DFT results

According to PBEsol, the (110) surface of Heusler Co2MnGa (8.0-Å-thick slab) has a vacuum work function of 4.8 eV.
According to SevenNet-0 (machine-learned potential), CoNiCu in P3m1, no. 156 has a volume of 11 Å3/atom.
At the LDA level, ZrTiTe4 in P2/m, no. 10 shows a density of states N(E) averaged over approximately EF ± 0.2 eV of 0.398 states/eV per atom.
At the HSE06@PBE level, a sheet of Sn2SSe3 in Pc, no. 7 (number of layers: 2) shows a computed min. direct gap of 1.556 eV.
According to LDA, the (0001) surface of beta-Si3N4 (7.3-Å-thick slab) has a computed min. direct gap of 1.845 eV. Experiment gives bulk Si3N4 (c (cubic), Fd-3m) a band gap of 4.8 eV.
According to SevenNet-l3i5 (machine-learned potential), the (111) surface of L12 Fe3Pt (8.5-Å-thick slab) has a surface energy γ of 1.6 J m⁻².
According to PBEsol, the (110) surface of MgNi2Ga in Fm-3m, no. 225 (6.2-Å-thick slab) has a density of states N(E) averaged over approximately EF ± 0.2 eV of 0.581 states/eV per atom.
At the r²SCAN level, trigonal Te in P3_221, no. 154 shows a lattice parameter a of 4.620 angstrom and a c lattice constant of 5.906 angstrom. As measured, Te (P3221) has a = 4.46 Å (trigonal).
At the PBEsol level, selenium replacing phosphorus (Se_P) (next to 3 Ba and 6 Li) in LiBaP in P31m, no. 157 (substituted fraction x = 1/9) shows a lattice parameter a of 7.535 angstrom, a c lattice constant of 4.553 angstrom, a mean distance between the dopant and its 9 nearest neighbours of 3.084 angstrom and a change in cell volume per atom of 0.225 %.
According to PBEsol, InScAlN3 in Cm has a CBM effective mass of 0.23 mₑ.
According to SevenNet-0 (machine-learned potential), RuPtRh2Ni2 in C2/m, no. 12 has a bulk elastic modulus of 257 GPa.
According to PBE, the (110) surface of Cs2HgO2 in I4/mmm, no. 139 (12.8-Å-thick slab) has a nearest-neighbor distance averaged over all atoms of 2.342 angstrom, a film thickness measured between the outermost atomic centers of 9.619 angstrom and a min. internuclear distance of 1.987 angstrom.